At the HSE06 hybrid DFT level, HfNbP (space group P-62m) shows a ΔHf of -1.04 eV/atom.
According to RPA@r2SCAN, Na3HF2 (space group P-3m1) has a ΔHf of -2.08 eV/atom.
According to HSE06 hybrid DFT, BeCdGeS3O (space group P1) (remark: doubtful) has a hole effective mass mh* harmonically averaged over directions of 1.505 m0.
At the DFT (PBEsol) level, orthorhombic Cd2MgS2Te (space group #44) (remark: without LO-TO splitting) shows a maximum zone-center phonon frequency (no LO-TO splitting) of 340 cm⁻¹.
According to r2SCAN meta-GGA, tetragonal Sc2FeRu (space group #123) (remark: doubtful: the cell and its end members may not have kept one structure) has a formation energy referenced to the Pm-3m phases of ScFe and ScRu of -20.70 meV per atom.
At the rMS-RPBEl level, Hf2Zr2As (space group P-3m1) shows a calculated Eg of 0.00 eV.
According to HSE06 hybrid DFT, rhombohedral TiRuO3 (space group #148) has a ΔHf of -2.08 eV/atom.
At the DFT (PBEsol) level, Mn3Pt (space group P63/mmc) shows a mean density of states in a window of roughly ±0.2 eV centred on EF of 0.543 states/eV per atom.
Experiment gives RbVBr3 (P63/mmc) an ordered moment of 1.5 μB (hexagonal, for V, extrapolated to 0 K). At the HSE03 level, RbVBr3 (space group P63/mmc) (remark: not the ground state) shows a maximum atom-resolved spin moment of 2.719 Bohr magnetons.
At the PET-OMAD-S (machine-learned potential) level, trigonal AuPbAs (space group #156) (in the unit cell of AuSnAs) (remark: without LO-TO splitting) shows a maximum zone-center phonon frequency (no LO-TO splitting) of 172 cm⁻¹.
At the r2SCAN+rVV10 level, tetragonal Ni4W (space group #87) shows a ΔHf of -0.07 eV/atom.
According to DFT (PBEsol), monoclinic Cu2CdSnSTe3 (space group #8) (pressure: 0.5 GPa) has a volume per atom of 26.8 Å³/atom.
According to r2SCAN+D3(BJ), monoclinic VSeCl (space group #12) (remark: doubtful: it relaxed to a cell whose proportions differ from the given one's by over 8%) has a calculated Eg of 0.73 eV.
According to DFT (PBEsol), monoclinic La3YPd4O10 (space group #6) has a calculated Eg of 1.25 eV.
At the SevenNet-l3i5 (machine-learned potential) level, cubic BaWF6 (space group #225) (+2% strain applied along the [001] axis) shows a volume per atom of 25.1 Å³/atom.
According to DFT (PBEsol), MgZn3STe2Se (space group Pmm2) has a volume per atom of 25.2 Å³/atom.
At the DFT (PBEsol) level, orthorhombic HfNbFe (space group #74) (in the unit cell of TaNbFe) shows a mean density of states in a window of roughly ±0.2 eV centred on EF of 0.833 states/eV per atom.
According to DFT-LDA, orthorhombic Ta3MoC4 (space group #47) has a mean density of states in a window of roughly ±0.2 eV centred on EF of 0.386 states/eV per atom.
According to AM05, trigonal Cd3Mg3S2Se4 (space group #156) has a me* of 0.15 m0.
According to DFT-LDA, 2H-tungsten telluride (space group #194) ((0001) in-plane biaxial strain of +1.6%) has a softest optical mode frequency at q = 0 (negative if unstable) of 27.32 cm⁻¹.
According to DFT (PBEsol), tetragonal ordered In0.2Al0.8N (space group #119) has a me* of 0.27 m0.
According to DFT (PBEsol), Zr2MoRu (space group Fm-3m) has an electrical resistivity at 300 K of 11.3 uOhm cm.
At the PBE0+SOC level, monoclinic Cu2CdSnSSe3 (space group #8) shows a calculated minimum direct band gap of 1.415 eV.
At the r2SCAN+D3(BJ) level, triclinic AsSe2S3F (space group #1) shows a ΔHf of -0.40 eV/atom.